First-principles data

HfO₂ (amorphous) contacted on both sides by TiN(001), O vacancy (2.2 Å into the amorphous HfO2 from the electrode's outer plane; nearest its centre are N at 0.1 Å, Hf at 1.9 Å and Hf at 2.1 Å) in a stack / PBEsol on r²SCAN geometries (remark: atoms' shifts narrowly missed their lab check; one small model of the interface; the stack has a lower, rebuilt form; includes a wider rearrangement of the stack; atoms move off their sites) / defect-induced N 1s BE shift in the initial-state approximation (one atom, 0.1 Å from the defect center) -0.80 eV / defect-induced Hf 4f BE shift in the initial-state approximation (one atom, 1.9 Å from the defect center) -0.49 eV / defect-induced Hf 4f BE shift in the initial-state approximation (one atom, 2.1 Å from the defect center) -0.31 eV / defect-induced Ti 2p BE shift in the initial-state approximation (one atom, 2.2 Å from the defect center) -0.22 eV / defect-induced Hf 4f BE shift in the initial-state approximation (one atom, 2.2 Å from the defect center) -0.42 eV / defect-induced O 1s BE shift in the initial-state approximation (one atom, 2.5 Å from the defect center) 0.02 eV